{"compound": "NbTaW2Si2", "space_group": "Fmm2", "system": "on the lattice of HfTaW2Si2", "method": "PBEsol", "resistivity ρ at 300 K [uOhm cm]": 56.3}
{"compound": "Ti3V3Al2C4", "space_group": "P-3m1", "system": "on the lattice of Ti3Ta3Al2C4", "method": "r²SCAN", "resistivity ρ at 300 K [uOhm cm]": 37.7}
{"compound": "Ta3W2Nb", "space_group": "Cmm2", "method": "r²SCAN", "resistivity ρ at 300 K [uOhm cm]": 15.8}
{"compound": "MgScRh4", "space_group": "F-43m", "system": "on the lattice of MgLaRh4", "method": "r²SCAN", "resistivity ρ at 300 K [uOhm cm]": 48.9}
{"compound": "ZrTi2MoGe2", "space_group": "P4mm", "method": "r²SCAN", "resistivity ρ at 300 K [uOhm cm]": 27.5}
{"compound": "Ti2Ge", "space_group": "I4/mmm", "method": "r²SCAN", "resistivity ρ at 300 K [uOhm cm]": 49.8}
{"compound": "Ag4Sc", "space_group": "I4/m", "method": "PBEsol", "resistivity ρ at 300 K [uOhm cm]": 8.9}
{"compound": "SrCu2In2", "space_group": "I4/mmm", "system": "on the lattice of SrIr2In2", "method": "r²SCAN", "resistivity ρ at 300 K [uOhm cm]": 12.2}
{"compound": "CaZnAl", "space_group": "P4/nmm", "method": "PBEsol", "resistivity ρ at 300 K [uOhm cm]": 22.6}
{"compound": "TaV2W3", "space_group": "Amm2", "method": "PBEsol", "resistivity ρ at 300 K [uOhm cm]": 8.5}
{"compound": "AgIrCu", "space_group": "P4/nmm", "method": "PBEsol", "resistivity ρ at 300 K [uOhm cm]": 16.7}
{"compound": "RuPdNi2Si2", "space_group": "P4mm", "method": "r²SCAN", "resistivity ρ at 300 K [uOhm cm]": 45.7}
{"compound": "CoAl4", "space_group": "I4/mmm", "system": "+2.25% shear deformation between [110] and [001]", "method": "PBEsol", "resistivity ρ at 300 K [uOhm cm]": 8.5}
{"compound": "V4Al3", "space_group": "I4/mmm", "method": "r²SCAN", "resistivity ρ at 300 K [uOhm cm]": 19.0}
{"compound": "MgAgInSn", "space_group": "P3m1", "method": "PBEsol", "resistivity ρ at 300 K [uOhm cm]": 19.9}
{"compound": "CaZn2Ge2", "space_group": "C2/m", "method": "r²SCAN", "remark": "doubtful", "resistivity ρ at 300 K [uOhm cm]": 62.5}
{"compound": "hcp metallic silver", "space_group": "P6_3/mmc", "method": "PBEsol", "resistivity ρ at 300 K [uOhm cm]": 2.0, "experimental value": "Ag (fcc, Fm-3m): resistivity 1.62 μΩ cm (293 K)"}
{"compound": "Nb6TiPt", "space_group": "Pm-3", "method": "PBEsol", "remark": "doubtful", "resistivity ρ at 300 K [uOhm cm]": 109.7}
{"compound": "CaLaIr", "space_group": "I4mm", "system": "on the lattice of CaLaNi", "method": "PBEsol", "resistivity ρ at 300 K [uOhm cm]": 32.0}
{"compound": "HfZrCS", "space_group": "P63mc", "method": "PBEsol", "resistivity ρ at 300 K [uOhm cm]": 12.5}
{"compound": "Ti2WC2Si", "space_group": "P6_3mc", "method": "PBEsol", "resistivity ρ at 300 K [uOhm cm]": 26.7}
{"compound": "PtPd3", "space_group": "Cmmm", "method": "PBEsol", "resistivity ρ at 300 K [uOhm cm]": 9.1}
{"compound": "ZrTiGe", "space_group": "P-62m", "method": "r²SCAN", "resistivity ρ at 300 K [uOhm cm]": 39.6}
{"compound": "NbIr7", "space_group": "Fm-3m", "method": "PBEsol", "resistivity ρ at 300 K [uOhm cm]": 9.9}